Calculated properties

With DFT (r2SCAN), we obtain for tetragonal CsTa26Nb4S4 (I4/mmm) a bulk modulus B of 112 GPa.
Calculations on Fe3CuAl4 (P4/mmm) with DFT (r2SCAN) yield an atomic volume of 12.8 Å³/atom.
With DFT (r2SCAN), we obtain for W2CoGa (P4/nmm) (remark: the magnetic order is undecided) a maximum local moment m_max of 1.72 Bohr magnetons, a μ_0M_s of 0.44 T, an absolute value of the spin polarization at E_F of 57 % and a magnetic energy difference ΔE = E_other − E_FM (lowest-energy other order) of 4 meV per magnetic atom.
Calculations on monoclinic NaCa3GaAs2Te2 (P2_1/c) with r2SCAN+rVV10 yield a density ρ of 4.22 g/cm^3, an E_hull (compound itself excluded from the hull) of 37 meV per atom and a cohesive energy of 3.75 eV per atom.
Calculations on orthorhombic V2O5 (Pnnm) (element: O) with r2SCAN+U yield a surface V_O formation energy of 1.93 eV.
With DFT (r2SCAN), we obtain for the (10-12) surface of BaCuP (P63/mmc) a r2SCAN molecular adsorption energy of NH3 of -0.76 eV.
With r2SCAN+D4, we obtain for the (0001) facet of tellurantimony (Sb2Te3) an IP of 5.12 eV.
Calculations on monoclinic Mg2As2O7 (C2) with hybrid DFT (HSE06) yield a theoretical smallest direct band-gap energy E_g,dir of 5.52 eV.
With r2SCAN+rVV10, we obtain for tetragonal MgHgS2 (P-4m2) an atomic volume of 21.3 Å³/atom.
Calculations on trigonal Hf8Al2Bi2N5 (P-3m1) with DFT (r2SCAN) yield an atomic volume of 16.4 Å³/atom.
With DFT (r2SCAN), we obtain for hexagonal LaCo3Pt2 (P6/mmm) (remark: the magnetic order is undecided) a maximum local moment m_max of 2.02 Bohr magnetons, a μ_0M_s of 0.67 T, an absolute value of the spin polarization at E_F of 65 % and a magnetic energy difference ΔE = E_other − E_FM (lowest-energy other order) of 0.0 meV per magnetic atom.
Calculations on the (011) facet of orthorhombic SnS2 (Imma) with r2SCAN+rVV10 yield a surface energy of 0.30 J/m2.
With r2SCAN+rVV10, we obtain for monoclinic H6Si2C2O3 (C2) a net magnetization of 0.00 Bohr magnetons per atom.
Calculations on hexagonal CaZn3Al2 (P6/mmm) with DFT (r2SCAN) yield a density ρ of 4.48 g/cm^3, an E_hull (compound itself excluded from the hull) of 45 meV per atom, a cohesive energy of 2.53 eV per atom and a DOS at the Fermi level of 0.24 per eV per atom.
With HSE06+D3, we obtain for trigonal Cs3NaW2S8 (P-3m1) a theoretical E_gap of 2.90 eV.
With r2SCAN+rVV10, we obtain for hexagonal CsLiSn2 (P6_3/mmc) a net magnetization of 0.00 Bohr magnetons per atom.